Relaxed structures from a DFT study of interstitial B at the C core of the basal 90° Shockley partial in SiC (P63mc)

They can include metastable forms and reference structures, such as a clean host or a free molecule. Learned potentials proposed many of the starting structures, and made any amorphous part.

The defect in the dipole's cell (BC448Si448, charge +1), relaxed in r2SCAN:
897
Lattice="19.5304 -20.1947 -1.4829 17.7455 20.1947 1.5496 0 0 12.3107" pbc="T T T"
C 6.958 -2.995 -0.055
C 19.093 -17.972 -0.015
Si 20.89 -17.345 -0.006
C 20.983 -15.454 0.007
C 15.687 -15.423 -0.007
Si 17.46 -14.801 0.002
Si 22.775 -14.83 0.015
C 17.499 -12.908 0.02
C 22.817 -12.928 0.032
Si 15.736 -12.273 0.018
Si 21.042 -12.29 0.029
Si 26.39 -12.321 0.049
C 10.428 -10.406 0.021
C 15.735 -10.393 0.032
C 21.053 -10.396 0.044
Si 13.963 -9.773 0.03
Si 19.273 -9.762 0.042
C 8.645 -7.938 0.004
C 13.94 -7.892 0.042
Si 10.415 -7.335 0.025
C 10.399 -5.474 0.037
C 31.803 -5.319 0.032
Si 6.91 -4.865 -0.019
Si 28.174 -4.578 0.039
C 33.72 -2.813 0.004
C 28.164 -2.604 0.004
Si 5.268 -2.275 -0.047
Si 31.953 -2.15 -0.015
C 26.399 -10.404 0.054
Si 24.619 -9.754 0.053
C 19.252 -7.866 0.057
C 24.614 -7.837 0.066
C 29.968 -7.828 0.054
Si 15.698 -7.256 0.053
Si 21.024 -7.234 0.065
Si 26.397 -7.182 0.068
C 15.645 -5.371 0.073
C 20.971 -5.342 0.083
C 26.381 -5.261 0.081
Si 12.134 -4.802 0.066
Si 17.396 -4.727 0.081
Si 22.74 -4.696 0.093
C 12.066 -2.914 0.099
C 17.282 -2.834 0.102
C 22.625 -2.802 0.122
Si 10.3 -2.37 0.123
Si 15.488 -2.216 0.105
Si 20.801 -2.188 0.113
Si 26.225 -2.077 0.132
C 15.264 -0.331 0.129
C 20.587 -0.304 0.131
Si 18.785 0.323 0.117
Si 13.437 0.282 0.166
Si 24.052 0.369 0.192
C 25.844 -0.221 0.301
C 9.849 -0.541 0.373
C 8.253 -0.559 1.106
C 29.612 -0.195 1.307
Si 31.399 0.387 1.432
Si 18.236 -17.331 1.524
C 18.326 -15.441 1.54
Si 14.831 -14.773 1.534
Si 20.108 -14.812 1.548
Si 7.764 -7.349 1.541
C 7.772 -5.491 1.524
C 4.396 -2.891 1.489
C 30.988 -2.76 1.536
Si 7.867 -2.393 1.45
Si 2.67 -2.224 1.488
Si 34.646 -2.188 1.54
Si 29.2 -2.051 1.504
C 2.856 -0.325 1.471
C 34.853 -0.293 1.506
Si 4.656 0.295 1.468
Si 36.646 0.332 1.531
C 4.914 2.182 1.474
C 31.582 2.276 1.504
Si 6.759 2.779 1.473
Si 33.354 2.884 1.521
Si 28.166 3.024 1.528
C 6.818 4.676 1.508
C 28.18 4.873 1.543
Si 29.948 5.456 1.542
Si 10.428 10.436 1.545
C 15.792 12.307 1.535
C 21.091 12.278 1.541
Si 17.573 12.925 1.535
Si 22.863 12.875 1.545
Si 12.235 12.973 1.532
C 22.889 14.749 1.53
C 17.625 14.818 1.518
Si 19.41 15.438 1.52
Si 14.085 15.483 1.511
C 19.516 17.337 1.502
Si 17.773 17.988 1.494
C 23.655 -15.474 1.555
C 25.49 -12.95 1.585
C 14.856 -12.89 1.553
C 20.152 -12.915 1.565
Si 13.091 -12.266 1.552
Si 18.382 -12.283 1.562
Si 23.713 -12.3 1.577
C 13.086 -10.398 1.565
C 18.389 -10.395 1.577
C 23.725 -10.396 1.589
Si 11.312 -9.796 1.56
Si 16.614 -9.763 1.575
Si 21.942 -9.759 1.587
Si 27.29 -9.753 1.597
C 11.297 -7.929 1.565
C 16.589 -7.874 1.589
C 21.928 -7.856 1.601
C 27.293 -7.825 1.603
Si 13.053 -7.29 1.581
Si 18.354 -7.244 1.598
Si 23.706 -7.214 1.607
Si 29.075 -7.174 1.592
C 13.015 -5.414 1.6
C 18.298 -5.356 1.616
C 23.666 -5.315 1.626
C 29.086 -5.239 1.579
Si 9.535 -4.904 1.587
Si 14.753 -4.748 1.613
Si 20.057 -4.716 1.625
Si 30.914 -4.661 1.568
Si 25.444 -4.649 1.631
C 9.545 -3.069 1.636
C 14.649 -2.855 1.638
C 19.94 -2.823 1.647
Si 18.134 -2.202 1.641
C 10.513 2.089 1.629
C 15.953 2.203 1.632
C 21.258 2.23 1.639
C 26.431 2.392 1.638
Si 12.316 2.772 1.627
Si 17.715 2.838 1.628
Si 22.994 2.878 1.642
C 12.244 4.672 1.593
C 17.625 4.727 1.605
C 22.927 4.763 1.609
Si 8.63 5.285 1.56
Si 14.031 5.333 1.594
Si 19.388 5.365 1.604
Si 24.668 5.434 1.596
C 8.639 7.214 1.554
C 13.996 7.239 1.575
C 19.344 7.258 1.583
C 24.646 7.306 1.578
C 29.954 7.326 1.56
Si 12.208 7.864 1.566
Si 17.563 7.878 1.577
Si 22.872 7.896 1.579
Si 28.181 7.928 1.563
C 12.206 9.776 1.551
C 17.549 9.769 1.559
C 22.857 9.769 1.564
Si 15.774 10.406 1.553
Si 21.086 10.392 1.559
Si 26.397 10.389 1.564
C 25.352 -2.748 1.668
Si 12.864 -2.255 1.651
Si 23.491 -2.159 1.665
C 12.566 -0.373 1.722
C 17.933 -0.316 1.653
C 23.227 -0.28 1.717
Si 16.122 0.31 1.658
Si 21.43 0.338 1.674
Si 10.688 0.193 1.831
Si 26.623 0.546 1.883
Si 7.468 0.212 2.778
Si 28.826 0.551 2.81
C 5.59 -0.365 2.932
C 6.995 -2.977 3.003
Si 5.311 -2.261 3.004
C 32.22 -0.263 2.986
Si 2.027 0.319 3.01
Si 34.013 0.35 3.037
C 7.681 2.105 2.984
C 2.227 2.21 3.015
C 29.007 2.398 3.045
Si 4.042 2.829 3.017
Si 5.929 5.332 3.05
C 16.87 17.358 3.036
C 19.094 -17.971 3.063
Si 20.892 -17.344 3.071
C 20.982 -15.453 3.086
C 15.687 -15.422 3.071
Si 17.46 -14.8 3.08
Si 22.776 -14.832 3.096
C 17.499 -12.907 3.098
C 22.817 -12.929 3.113
Si 15.735 -12.273 3.095
Si 21.042 -12.29 3.108
Si 26.391 -12.321 3.131
C 10.43 -10.407 3.098
C 15.735 -10.394 3.11
C 21.053 -10.396 3.122
C 26.399 -10.404 3.134
Si 13.963 -9.774 3.107
Si 19.273 -9.762 3.12
Si 24.619 -9.754 3.131
C 8.646 -7.945 3.084
C 13.94 -7.895 3.119
C 19.251 -7.866 3.134
C 24.614 -7.837 3.144
C 29.968 -7.828 3.131
Si 10.418 -7.349 3.107
Si 15.697 -7.257 3.129
Si 21.024 -7.234 3.142
Si 26.396 -7.182 3.146
C 10.408 -5.498 3.123
C 15.646 -5.373 3.148
C 31.802 -5.319 3.11
Si 6.925 -4.854 3.05
Si 12.139 -4.814 3.145
Si 28.174 -4.578 3.116
C 33.717 -2.814 3.082
C 28.164 -2.604 3.082
Si 31.951 -2.15 3.063
C 34.198 2.24 3.06
Si 9.553 2.693 3.128
Si 30.764 2.947 3.05
C 9.533 4.624 3.113
C 14.946 4.711 3.138
C 20.285 4.738 3.147
C 25.549 4.836 3.136
C 30.811 4.821 3.076
Si 11.329 5.298 3.124
Si 16.72 5.354 3.138
Si 22.038 5.383 3.143
Si 27.303 5.471 3.092
C 11.314 7.219 3.107
C 16.676 7.252 3.118
C 22 7.269 3.121
C 27.297 7.333 3.1
Si 9.534 7.864 3.093
Si 14.89 7.873 3.111
Si 20.224 7.882 3.118
Si 25.523 7.917 3.112
C 9.537 9.785 3.084
C 14.882 9.772 3.094
C 20.207 9.766 3.101
C 25.512 9.779 3.105
Si 13.104 10.416 3.087
Si 18.436 10.4 3.095
Si 23.738 10.385 3.102
C 13.12 12.327 3.073
C 18.449 12.295 3.076
C 23.737 12.258 3.086
Si 14.911 12.942 3.071
Si 20.224 12.909 3.077
C 14.962 14.838 3.054
C 20.27 14.798 3.06
Si 22.046 15.407 3.063
Si 16.759 15.46 3.054
C 20.971 -5.343 3.16
C 26.381 -5.261 3.159
Si 17.396 -4.728 3.157
Si 22.74 -4.696 3.17
C 12.083 -2.928 3.183
C 17.284 -2.835 3.176
C 22.626 -2.802 3.198
Si 10.319 -2.402 3.207
Si 15.491 -2.217 3.177
Si 20.802 -2.189 3.188
Si 26.224 -2.077 3.21
C 15.268 -0.332 3.199
C 20.59 -0.305 3.206
Si 13.441 0.28 3.231
Si 18.79 0.323 3.188
C 13.26 2.172 3.171
C 18.619 2.215 3.169
C 23.871 2.261 3.188
Si 15.036 2.82 3.163
Si 20.369 2.852 3.172
Si 25.572 2.973 3.175
Si 24.052 0.369 3.27
C 25.844 -0.221 3.379
C 9.898 -0.568 3.488
C 8.309 -0.557 4.186
C 29.61 -0.195 4.385
Si 7.891 -2.388 4.517
C 2.915 -0.324 4.528
Si 4.749 0.287 4.499
Si 31.397 0.388 4.51
C 4.94 2.175 4.544
Si 6.783 2.766 4.537
Si 18.234 -17.331 4.6
C 23.664 -15.486 4.634
C 18.325 -15.441 4.617
Si 14.831 -14.773 4.612
Si 20.107 -14.813 4.626
C 14.857 -12.891 4.631
C 20.151 -12.916 4.643
Si 13.092 -12.267 4.63
Si 18.382 -12.283 4.64
C 13.088 -10.399 4.643
Si 11.314 -9.8 4.64
C 11.301 -7.937 4.647
Si 7.765 -7.348 4.617
C 7.775 -5.489 4.6
Si 30.914 -4.661 4.646
C 4.42 -2.88 4.551
C 30.987 -2.76 4.614
Si 2.691 -2.221 4.553
Si 34.646 -2.187 4.615
Si 29.199 -2.051 4.582
C 34.854 -0.293 4.581
Si 36.65 0.333 4.6
C 31.581 2.277 4.582
Si 33.353 2.884 4.599
Si 28.166 3.024 4.605
C 6.826 4.67 4.584
C 28.18 4.873 4.621
Si 8.635 5.288 4.636
Si 29.948 5.456 4.62
C 8.64 7.216 4.632
C 29.955 7.326 4.638
Si 12.21 7.867 4.643
Si 28.182 7.927 4.64
C 12.207 9.778 4.628
C 17.55 9.77 4.636
C 22.856 9.767 4.642
Si 10.429 10.437 4.622
Si 15.775 10.407 4.629
Si 21.088 10.393 4.637
Si 26.398 10.384 4.643
C 15.793 12.308 4.612
C 21.095 12.281 4.619
Si 17.575 12.927 4.612
Si 22.866 12.881 4.62
Si 12.235 12.973 4.609
C 17.629 14.819 4.595
C 22.899 14.76 4.602
Si 19.415 15.443 4.595
Si 14.084 15.483 4.589
C 19.526 17.341 4.577
Si 17.782 17.991 4.571
C 17.971 19.888 4.553
C 25.494 -12.962 4.666
Si 23.716 -12.304 4.656
C 18.389 -10.395 4.655
C 23.727 -10.398 4.667
Si 16.614 -9.764 4.652
Si 21.943 -9.76 4.664
Si 27.291 -9.751 4.675
C 16.589 -7.874 4.667
C 21.929 -7.856 4.679
C 27.293 -7.824 4.681
Si 13.056 -7.295 4.66
Si 18.354 -7.244 4.675
Si 23.706 -7.214 4.685
Si 29.075 -7.173 4.669
C 13.022 -5.422 4.678
C 18.299 -5.357 4.692
C 23.665 -5.315 4.704
C 29.086 -5.239 4.657
Si 9.542 -4.914 4.667
Si 14.759 -4.752 4.691
Si 20.058 -4.717 4.702
Si 25.444 -4.648 4.709
C 9.559 -3.084 4.721
C 14.665 -2.859 4.715
C 19.943 -2.824 4.723
C 25.352 -2.748 4.745
Si 12.886 -2.261 4.726
Si 18.14 -2.203 4.716
Si 23.49 -2.159 4.743
C 17.945 -0.317 4.723
Si 16.144 0.311 4.721
C 10.532 2.086 4.698
C 15.96 2.204 4.703
C 21.257 2.229 4.717
C 26.431 2.392 4.716
Si 12.328 2.775 4.698
Si 17.719 2.84 4.702
Si 22.993 2.877 4.72
C 12.25 4.676 4.669
C 17.627 4.728 4.681
C 22.927 4.762 4.687
Si 14.035 5.336 4.671
Si 19.39 5.366 4.68
Si 24.668 5.434 4.673
C 13.998 7.241 4.652
C 19.345 7.258 4.66
C 24.646 7.305 4.655
Si 17.564 7.88 4.654
Si 22.872 7.894 4.657
C 12.611 -0.374 4.797
C 23.225 -0.28 4.795
Si 21.428 0.337 4.751
Si 10.744 0.184 4.91
Si 26.622 0.546 4.961
Si 7.527 0.219 5.859
Si 28.825 0.551 5.889
C 5.63 -0.371 6.022
C 19.095 -17.973 6.137
Si 20.892 -17.348 6.142
C 15.686 -15.423 6.149
Si 6.932 -4.849 6.125
C 7.01 -2.965 6.076
Si 5.323 -2.265 6.073
Si 31.952 -2.15 6.14
C 32.221 -0.263 6.063
Si 2.034 0.318 6.058
Si 34.015 0.35 6.112
C 7.713 2.101 6.055
C 2.239 2.207 6.087
C 34.197 2.24 6.137
C 29.006 2.398 6.123
Si 4.062 2.816 6.09
Si 30.763 2.947 6.128
Si 5.941 5.312 6.132
C 13.121 12.328 6.15
Si 14.912 12.942 6.148
C 14.962 14.838 6.131
C 20.278 14.802 6.135
Si 22.057 15.415 6.131
Si 16.759 15.46 6.129
C 16.87 17.358 6.109
C 20.983 -15.457 6.162
Si 17.459 -14.8 6.158
Si 22.776 -14.836 6.17
C 17.498 -12.908 6.175
C 22.816 -12.932 6.189
Si 15.736 -12.274 6.173
Si 21.042 -12.291 6.185
Si 26.392 -12.321 6.207
C 10.43 -10.408 6.178
C 15.736 -10.394 6.188
C 21.053 -10.396 6.199
C 26.4 -10.404 6.211
Si 13.963 -9.775 6.186
Si 19.273 -9.762 6.197
Si 24.62 -9.754 6.209
C 8.647 -7.945 6.161
C 13.941 -7.895 6.2
C 19.251 -7.866 6.212
C 24.614 -7.837 6.221
C 29.968 -7.827 6.209
Si 10.421 -7.351 6.187
Si 15.699 -7.259 6.208
Si 21.024 -7.234 6.22
Si 26.397 -7.181 6.223
C 10.414 -5.5 6.205
C 15.65 -5.375 6.226
C 20.97 -5.343 6.238
C 26.38 -5.26 6.237
C 31.802 -5.319 6.188
Si 12.15 -4.822 6.222
Si 17.4 -4.73 6.235
Si 22.739 -4.696 6.248
Si 28.174 -4.578 6.194
C 33.718 -2.814 6.158
C 28.164 -2.604 6.16
C 13.285 2.179 6.239
C 18.617 2.215 6.248
Si 9.586 2.705 6.193
Si 15.051 2.828 6.237
C 9.544 4.63 6.187
C 14.954 4.717 6.214
C 20.284 4.738 6.224
C 25.549 4.836 6.214
C 30.811 4.821 6.154
Si 11.339 5.306 6.199
Si 16.726 5.358 6.214
Si 22.037 5.382 6.221
Si 27.303 5.471 6.17
C 11.318 7.224 6.184
C 16.679 7.254 6.195
C 22 7.269 6.2
C 27.298 7.333 6.178
Si 9.536 7.866 6.17
Si 14.893 7.876 6.187
Si 20.224 7.882 6.196
Si 25.522 7.915 6.191
C 9.537 9.786 6.162
C 14.883 9.774 6.17
C 20.207 9.767 6.178
C 25.512 9.777 6.184
Si 13.105 10.418 6.164
Si 18.437 10.401 6.172
Si 23.738 10.385 6.178
C 18.452 12.297 6.154
C 23.738 12.259 6.161
Si 20.227 12.912 6.153
C 12.109 -2.941 6.258
C 17.295 -2.838 6.254
C 22.625 -2.802 6.277
Si 10.355 -2.416 6.274
Si 15.508 -2.22 6.252
Si 20.801 -2.189 6.267
Si 26.224 -2.077 6.288
C 15.316 -0.333 6.262
C 20.587 -0.305 6.285
Si 13.523 0.287 6.276
Si 18.786 0.322 6.268
Si 24.051 0.369 6.348
C 23.871 2.26 6.266
Si 20.367 2.851 6.25
Si 25.572 2.973 6.252
C 10 -0.582 6.54
C 25.843 -0.221 6.456
C 8.47 -0.544 7.221
C 29.611 -0.195 7.463
Si 4.692 0.286 7.527
C 4.389 -2.91 7.597
Si 7.906 -2.374 7.585
Si 2.669 -2.226 7.616
C 2.881 -0.328 7.582
Si 31.398 0.387 7.587
C 4.963 2.151 7.634
Si 6.839 2.711 7.626
C 19.524 17.34 7.639
Si 17.782 17.991 7.639
C 17.976 19.887 7.615
Si 18.236 -17.334 7.676
C 23.662 -15.488 7.704
C 18.326 -15.443 7.694
Si 14.831 -14.774 7.69
Si 20.107 -14.815 7.702
C 25.493 -12.963 7.737
C 14.856 -12.89 7.709
C 20.151 -12.917 7.72
Si 13.091 -12.266 7.708
Si 18.382 -12.284 7.718
Si 23.715 -12.304 7.731
C 13.087 -10.399 7.722
C 18.389 -10.395 7.732
C 23.727 -10.399 7.743
Si 11.313 -9.798 7.72
Si 16.614 -9.764 7.731
Si 21.943 -9.76 7.742
C 11.301 -7.933 7.729
C 16.589 -7.874 7.746
Si 7.766 -7.348 7.693
Si 13.056 -7.292 7.741
Si 29.075 -7.173 7.747
C 7.779 -5.488 7.674
C 29.086 -5.239 7.735
Si 9.546 -4.908 7.744
Si 30.915 -4.661 7.723
C 30.988 -2.76 7.692
Si 34.648 -2.187 7.691
Si 29.199 -2.051 7.66
C 34.858 -0.293 7.655
Si 36.655 0.331 7.67
C 31.581 2.277 7.66
Si 33.353 2.884 7.677
Si 28.165 3.024 7.683
C 6.842 4.636 7.671
C 12.267 4.692 7.745
C 28.18 4.873 7.699
Si 8.644 5.29 7.71
Si 14.046 5.345 7.747
Si 29.948 5.455 7.698
C 8.641 7.216 7.708
C 14.003 7.247 7.729
C 19.345 7.258 7.738
C 24.646 7.305 7.734
C 29.955 7.326 7.716
Si 12.215 7.873 7.719
Si 17.564 7.88 7.732
Si 22.872 7.895 7.735
Si 28.182 7.927 7.719
C 12.208 9.781 7.705
C 17.55 9.77 7.714
C 22.857 9.768 7.72
Si 10.429 10.438 7.7
Si 15.775 10.407 7.707
Si 21.088 10.394 7.714
Si 26.398 10.384 7.721
C 15.793 12.308 7.689
C 21.096 12.282 7.696
Si 17.575 12.926 7.688
Si 22.869 12.881 7.694
Si 12.235 12.973 7.687
C 17.628 14.819 7.67
C 22.905 14.76 7.673
Si 19.414 15.442 7.666
Si 14.085 15.483 7.666
Si 27.291 -9.751 7.752
C 21.929 -7.856 7.757
C 27.293 -7.824 7.759
Si 18.354 -7.245 7.754
Si 23.706 -7.214 7.763
C 13.024 -5.418 7.762
C 18.299 -5.357 7.772
C 23.665 -5.315 7.781
Si 14.765 -4.754 7.769
Si 20.058 -4.717 7.781
Si 25.444 -4.648 7.786
C 9.564 -3.077 7.788
C 14.681 -2.863 7.793
C 19.943 -2.823 7.803
C 25.351 -2.748 7.823
Si 12.914 -2.264 7.794
Si 18.139 -2.203 7.798
Si 23.49 -2.159 7.821
C 12.742 -0.373 7.823
C 17.94 -0.317 7.81
Si 16.137 0.31 7.812
Si 21.427 0.337 7.83
C 10.584 2.111 7.753
C 15.955 2.204 7.786
C 21.256 2.229 7.795
C 26.431 2.392 7.794
Si 12.363 2.799 7.767
Si 17.717 2.839 7.783
Si 22.993 2.877 7.798
C 17.626 4.728 7.759
C 22.927 4.762 7.765
Si 19.39 5.366 7.759
Si 24.668 5.434 7.752
C 23.224 -0.28 7.873
Si 10.98 0.217 7.873
Si 26.622 0.546 8.038
Si 8.502 0.257 8.973
Si 28.826 0.551 8.966
C 6.969 -2.966 9.133
C 5.259 -0.472 9.122
C 32.223 -0.263 9.14
Si 2.021 0.314 9.136
C 7.857 2.082 9.148
C 19.094 -17.975 9.215
Si 20.891 -17.35 9.22
C 20.983 -15.458 9.238
C 15.687 -15.423 9.226
Si 17.46 -14.801 9.235
Si 22.775 -14.835 9.243
C 8.647 -7.938 9.239
Si 6.921 -4.858 9.19
C 33.72 -2.814 9.235
C 28.164 -2.604 9.237
Si 5.211 -2.398 9.159
Si 31.953 -2.15 9.217
Si 34.018 0.349 9.188
C 2.234 2.201 9.16
C 34.198 2.239 9.214
C 29.006 2.398 9.201
Si 4.052 2.813 9.159
Si 30.764 2.947 9.206
C 30.811 4.82 9.232
Si 5.939 5.312 9.197
Si 27.303 5.471 9.248
Si 9.538 7.865 9.248
C 9.538 9.785 9.239
C 14.883 9.774 9.249
Si 13.105 10.418 9.243
C 13.121 12.328 9.228
C 18.449 12.294 9.231
C 23.737 12.263 9.24
Si 14.912 12.942 9.225
Si 20.223 12.907 9.23
C 14.963 14.838 9.208
C 20.268 14.795 9.209
Si 22.043 15.391 9.195
Si 16.761 15.46 9.205
C 16.874 17.358 9.183
C 17.499 -12.908 9.253
C 22.816 -12.931 9.264
Si 15.736 -12.274 9.251
Si 21.042 -12.291 9.262
Si 26.392 -12.321 9.281
C 10.429 -10.406 9.256
C 15.736 -10.394 9.266
C 21.053 -10.396 9.277
C 26.399 -10.405 9.287
Si 13.963 -9.774 9.264
Si 19.273 -9.762 9.275
Si 24.619 -9.754 9.286
C 13.942 -7.894 9.279
C 19.251 -7.866 9.29
C 24.615 -7.837 9.299
C 29.968 -7.828 9.287
Si 10.419 -7.34 9.267
Si 15.699 -7.257 9.287
Si 21.024 -7.234 9.298
Si 26.397 -7.182 9.301
C 10.41 -5.483 9.285
C 15.649 -5.374 9.308
C 20.97 -5.343 9.317
C 26.381 -5.261 9.314
C 31.803 -5.319 9.265
Si 12.142 -4.8 9.297
Si 17.399 -4.729 9.315
Si 22.739 -4.696 9.326
Si 28.174 -4.578 9.272
C 12.088 -2.908 9.326
C 17.29 -2.836 9.336
Si 10.336 -2.332 9.311
Si 15.5 -2.219 9.34
Si 20.8 -2.189 9.346
C 13.268 2.177 9.331
C 18.616 2.215 9.328
C 23.871 2.26 9.343
Si 9.655 2.774 9.274
Si 15.044 2.824 9.322
Si 20.367 2.851 9.329
Si 25.572 2.973 9.33
C 9.572 4.666 9.262
C 14.951 4.715 9.295
C 20.284 4.738 9.303
C 25.549 4.836 9.292
Si 11.357 5.324 9.278
Si 16.724 5.356 9.294
Si 22.037 5.383 9.299
C 11.325 7.234 9.261
C 16.678 7.253 9.273
C 22 7.269 9.278
C 27.297 7.333 9.256
Si 14.893 7.877 9.267
Si 20.224 7.882 9.274
Si 25.522 7.917 9.269
C 20.207 9.767 9.256
C 25.512 9.78 9.262
Si 18.435 10.399 9.25
Si 23.738 10.387 9.256
C 22.625 -2.802 9.355
Si 26.224 -2.077 9.366
C 10.178 -0.429 9.394
C 15.291 -0.332 9.366
C 20.586 -0.305 9.365
Si 13.481 0.285 9.394
Si 18.785 0.322 9.351
Si 24.051 0.369 9.426
C 25.843 -0.221 9.534
B 6.528 -0.46 9.709
C 7.679 -0.568 10.509
C 29.613 -0.195 10.54
C 4.378 -2.917 10.732
Si 7.805 -2.435 10.712
Si 2.652 -2.237 10.72
Si 29.2 -2.051 10.737
C 2.807 -0.335 10.707
C 34.857 -0.294 10.734
Si 31.4 0.387 10.665
C 4.932 2.154 10.69
C 31.582 2.276 10.737
Si 6.819 2.73 10.683
C 6.834 4.645 10.726
C 17.628 14.819 10.748
Si 19.413 15.438 10.746
Si 14.086 15.483 10.743
C 19.526 17.339 10.72
Si 17.779 17.988 10.718
C 17.97 19.885 10.692
Si 18.236 -17.334 10.755
C 23.658 -15.48 10.78
C 18.327 -15.443 10.772
Si 14.831 -14.773 10.768
Si 20.108 -14.815 10.779
C 25.492 -12.959 10.812
C 14.856 -12.89 10.786
C 20.152 -12.917 10.797
Si 13.091 -12.266 10.786
Si 18.382 -12.284 10.795
Si 23.714 -12.303 10.807
C 13.087 -10.398 10.799
C 18.389 -10.395 10.81
C 23.726 -10.398 10.821
Si 11.313 -9.796 10.796
Si 16.614 -9.764 10.808
Si 21.943 -9.76 10.819
Si 27.29 -9.752 10.83
C 11.3 -7.931 10.804
C 16.589 -7.874 10.824
C 21.929 -7.856 10.834
C 27.293 -7.824 10.836
Si 7.766 -7.336 10.771
Si 13.054 -7.287 10.816
Si 18.354 -7.244 10.832
Si 23.706 -7.214 10.84
Si 29.075 -7.173 10.825
C 7.772 -5.465 10.753
C 13.016 -5.409 10.836
C 29.086 -5.239 10.812
Si 9.535 -4.866 10.808
Si 14.755 -4.748 10.848
Si 30.915 -4.661 10.801
C 9.532 -2.99 10.839
C 30.988 -2.76 10.769
Si 34.648 -2.188 10.77
Si 4.556 0.301 10.752
Si 36.653 0.33 10.753
Si 33.354 2.883 10.754
Si 28.166 3.024 10.761
C 12.256 4.683 10.827
C 17.625 4.727 10.838
C 22.927 4.763 10.842
C 28.18 4.873 10.776
Si 8.641 5.286 10.79
Si 14.039 5.339 10.829
Si 19.389 5.365 10.837
Si 24.668 5.434 10.829
Si 29.948 5.456 10.776
C 8.64 7.214 10.786
C 14 7.244 10.808
C 19.344 7.258 10.816
C 24.646 7.306 10.811
C 29.954 7.326 10.794
Si 12.213 7.871 10.802
Si 17.563 7.879 10.81
Si 22.872 7.896 10.813
Si 28.181 7.928 10.796
C 12.208 9.78 10.785
C 17.549 9.769 10.792
C 22.857 9.77 10.798
Si 10.429 10.437 10.778
Si 15.775 10.406 10.786
Si 21.087 10.393 10.792
Si 26.398 10.389 10.8
C 15.792 12.308 10.768
C 21.093 12.281 10.774
Si 17.574 12.925 10.767
Si 22.864 12.881 10.774
Si 12.235 12.973 10.765
C 22.891 14.765 10.754
C 18.298 -5.356 10.851
C 23.666 -5.315 10.859
Si 20.058 -4.716 10.859
Si 25.444 -4.649 10.864
C 14.655 -2.854 10.873
C 19.941 -2.823 10.882
C 25.352 -2.748 10.901
Si 12.873 -2.251 10.884
Si 18.136 -2.202 10.878
Si 23.49 -2.159 10.899
C 17.936 -0.316 10.891
Si 16.129 0.311 10.899
Si 21.427 0.338 10.908
C 10.539 2.12 10.865
C 15.953 2.204 10.868
C 21.257 2.229 10.873
C 26.431 2.392 10.871
Si 12.337 2.784 10.865
Si 17.716 2.839 10.863
Si 22.993 2.877 10.875
C 12.593 -0.369 10.956
C 23.225 -0.28 10.951
Si 10.729 0.224 11.018
Si 26.623 0.546 11.115
Si 28.827 0.551 12.043
Si 7.262 0.242 12.135
C 5.448 -0.363 12.237
C 32.223 -0.263 12.218
C 7.656 2.097 12.24
C 2.228 2.205 12.243
Si 4.046 2.826 12.246
Si 1.992 0.318 12.254
Si 34.017 0.349 12.268
C 34.199 2.239 12.292
C 29.007 2.398 12.278
Si 30.764 2.947 12.283
C 9.529 4.619 12.345
C 30.811 4.82 12.31
Si 5.935 5.319 12.272
Si 27.303 5.471 12.325
C 11.314 7.219 12.339
C 27.297 7.333 12.333
Si 9.534 7.864 12.327
Si 14.891 7.874 12.346
Si 25.522 7.918 12.346
C 9.537 9.784 12.317
C 14.882 9.772 12.328
C 20.206 9.766 12.334
C 25.512 9.781 12.339
Si 13.104 10.417 12.322
Si 18.435 10.398 12.328
Si 23.739 10.389 12.334
C 13.121 12.328 12.306
C 18.447 12.293 12.309
C 23.738 12.267 12.317
Si 14.911 12.942 12.304
Si 20.22 12.905 12.31
C 14.963 14.838 12.286
C 20.263 14.792 12.292
Si 22.038 15.386 12.302
Si 16.76 15.459 12.285
C 16.873 17.358 12.264
C 13.261 2.174 12.413
C 18.617 2.216 12.405
C 23.871 2.26 12.421
Si 9.55 2.686 12.367
Si 15.037 2.821 12.402
Si 20.367 2.852 12.406
Si 25.572 2.973 12.408
C 14.947 4.712 12.373
C 20.284 4.738 12.38
C 25.549 4.836 12.369
Si 11.329 5.297 12.357
Si 16.721 5.354 12.372
Si 22.037 5.383 12.377
C 16.677 7.252 12.352
C 22 7.269 12.355
Si 20.223 7.882 12.352
C 17.952 19.885 13.787
